| crystal | symmetry | functional | result |
|---|---|---|---|
| CaPdO3 | Pnma | r2SCAN | average QTAIM atomic volume of Ca 10.9 Å³; average QTAIM atomic volume of Pd 11.0 Å³; average QTAIM atomic volume of O 11.8 Å³ |
| Rb3TlNp2Te6 | C2/m | r2SCAN+rVV10 | average QTAIM atomic volume of Rb 30.3 Å³; average QTAIM atomic volume of Tl 30.6 Å³; average QTAIM atomic volume of Np 23.4 Å³; average QTAIM atomic volume of Te 49.5 Å³ |
| Rb2PtF6 | P-3m1 | r2SCAN | average QTAIM atomic volume of Rb 23.9 Å³; average QTAIM atomic volume of Pt 12.2 Å³; average QTAIM atomic volume of F 14.4 Å³ |
| Y2ScIn3Se6 | C2/m | r2SCAN+rVV10 | average QTAIM atomic volume of Y 15.2 Å³; average QTAIM atomic volume of Sc 11.1 Å³; average QTAIM atomic volume of In 27.9 Å³; average QTAIM atomic volume of Se 33.1 Å³ |
| CaCuAl3 | I4mm | r2SCAN | average QTAIM atomic volume of Ca 14.1 Å³; average QTAIM atomic volume of Cu 27.3 Å³; average QTAIM atomic volume of Al 17.7 Å³ |
| La2ZnSi3 | P-6m2 | r2SCAN | average QTAIM atomic volume of La 22.8 Å³; average QTAIM atomic volume of Zn 18.6 Å³; average QTAIM atomic volume of Si 22.5 Å³ |
| C31H16BF13N2 | P1 | r2SCAN+rVV10 | average QTAIM atomic volume of C 9.4 Å³; average QTAIM atomic volume of H 6.3 Å³; average QTAIM atomic volume of B 1.2 Å³; average QTAIM atomic volume of N 12.3 Å³; average QTAIM atomic volume of F 15.5 Å³ |
| Ru2VGe | P4/mmm | r2SCAN | average QTAIM atomic volume of Ru 16.1 Å³; average QTAIM atomic volume of V 9.1 Å³; average QTAIM atomic volume of Ge 12.4 Å³ |
| Sc12Co6Ga | Im-3 | r2SCAN | average QTAIM atomic volume of Sc 13.8 Å³; average QTAIM atomic volume of Co 23.8 Å³; average QTAIM atomic volume of Ga 37.8 Å³ |
| La3ScTe6 | Pnnm | r2SCAN+rVV10 | average QTAIM atomic volume of La 23.2 Å³; average QTAIM atomic volume of Sc 11.9 Å³; average QTAIM atomic volume of Te 40.4 Å³ |
| C17H13NO3 | P-1 | r2SCAN+rVV10 | average QTAIM atomic volume of C 9.9 Å³; average QTAIM atomic volume of H 6.4 Å³; average QTAIM atomic volume of O 16.4 Å³; average QTAIM atomic volume of N 10.8 Å³ |
| Rb2TaI2Br4 | Fmmm | r2SCAN+rVV10 | average QTAIM atomic volume of Rb 29.6 Å³; average QTAIM atomic volume of Ta 14.1 Å³; average QTAIM atomic volume of I 46.2 Å³; average QTAIM atomic volume of Br 37.8 Å³ |
| C18H15ISn | P-1 | r2SCAN+rVV10 | average QTAIM atomic volume of Sn 19.5 Å³; average QTAIM atomic volume of C 12.0 Å³; average QTAIM atomic volume of H 7.0 Å³; average QTAIM atomic volume of I 56.7 Å³ |
| ordered Cs0.5Rb0.5BBr4 | P-3 | r2SCAN+rVV10 | average QTAIM atomic volume of Cs 39.8 Å³; average QTAIM atomic volume of Rb 30.3 Å³; average QTAIM atomic volume of B 4.4 Å³; average QTAIM atomic volume of Br 38.0 Å³ |
| Sr2CoPtO6 | P-1 | r2SCAN+U | average QTAIM atomic volume of Sr 15.4 Å³; average QTAIM atomic volume of Co 7.4 Å³; average QTAIM atomic volume of Pt 11.3 Å³; average QTAIM atomic volume of O 11.9 Å³ |
| RhCu2 | P-3m1 | r2SCAN | average QTAIM atomic volume of Rh 14.5 Å³; average QTAIM atomic volume of Cu 11.4 Å³ |
| SrPd2GaAl | P4/nmm | r2SCAN | average QTAIM atomic volume of Sr 18.4 Å³; average QTAIM atomic volume of Pd 26.5 Å³; average QTAIM atomic volume of Ga 17.2 Å³; average QTAIM atomic volume of Al 11.1 Å³ |
| C2HCuN4O2 | P212121 | r2SCAN+rVV10 | average QTAIM atomic volume of Cu 15.1 Å³; average QTAIM atomic volume of C 7.1 Å³; average QTAIM atomic volume of O 16.0 Å³; average QTAIM atomic volume of N 11.0 Å³; average QTAIM atomic volume of H 5.4 Å³ |
| BaCuPuO5 | C2/c | r2SCAN+U | average QTAIM atomic volume of Ba 23.9 Å³; average QTAIM atomic volume of Cu 12.1 Å³; average QTAIM atomic volume of Pu 13.9 Å³; average QTAIM atomic volume of O 14.7 Å³ |
| Ba3Mg9Ag2 | Immm | r2SCAN | average QTAIM atomic volume of Ba 32.7 Å³; average QTAIM atomic volume of Mg 23.9 Å³; average QTAIM atomic volume of Ag 52.1 Å³ |
| Ba2LuAuO6 | Fm-3m | r2SCAN | average QTAIM atomic volume of Ba 22.1 Å³; average QTAIM atomic volume of Lu 11.1 Å³; average QTAIM atomic volume of Au 11.6 Å³; average QTAIM atomic volume of O 12.8 Å³ |
| Sc5Pt4Ge6 | Immm | r2SCAN | average QTAIM atomic volume of Sc 11.3 Å³; average QTAIM atomic volume of Pt 23.1 Å³; average QTAIM atomic volume of Ge 18.9 Å³ |
| NaZnVF6 | P-31c | r2SCAN+U | average QTAIM atomic volume of Na 8.3 Å³; average QTAIM atomic volume of Zn 8.7 Å³; average QTAIM atomic volume of V 7.7 Å³; average QTAIM atomic volume of F 15.0 Å³ |
| PdCu12Au3 | P4/mmm | r2SCAN | average QTAIM atomic volume of Pd 15.7 Å³; average QTAIM atomic volume of Cu 11.3 Å³; average QTAIM atomic volume of Au 18.0 Å³ |
| Ta14Pt | P42/mnm | r2SCAN | average QTAIM atomic volume of Ta 17.8 Å³; average QTAIM atomic volume of Pt 22.6 Å³ |
| C14H11Cl2N | P21 | r2SCAN+rVV10 | average QTAIM atomic volume of C 10.1 Å³; average QTAIM atomic volume of H 6.4 Å³; average QTAIM atomic volume of N 15.2 Å³; average QTAIM atomic volume of Cl 29.9 Å³ |
| VCrRuGa | F-43m | r2SCAN | average QTAIM atomic volume of V 10.3 Å³; average QTAIM atomic volume of Cr 11.7 Å³; average QTAIM atomic volume of Ru 18.6 Å³; average QTAIM atomic volume of Ga 13.1 Å³ |
| Bi5Ru2O12 | C2/m | r2SCAN | average QTAIM atomic volume of Bi 17.8 Å³; average QTAIM atomic volume of Ru 10.4 Å³; average QTAIM atomic volume of O 13.6 Å³ |
| CsTl2F7 | Cmmm | r2SCAN | average QTAIM atomic volume of Cs 35.0 Å³; average QTAIM atomic volume of Tl 14.3 Å³; average QTAIM atomic volume of F 15.3 Å³ |
| Sr2Pd2Zn | Immm | r2SCAN | average QTAIM atomic volume of Sr 20.4 Å³; average QTAIM atomic volume of Pd 28.6 Å³; average QTAIM atomic volume of Zn 22.1 Å³ |
| NiCu2 | C2/m | r2SCAN | average QTAIM atomic volume of Ni 11.2 Å³; average QTAIM atomic volume of Cu 11.0 Å³ |
| ErVB4 | Pbam | r2SCAN | average QTAIM atomic volume of Er 12.9 Å³; average QTAIM atomic volume of V 9.0 Å³; average QTAIM atomic volume of B 9.2 Å³ |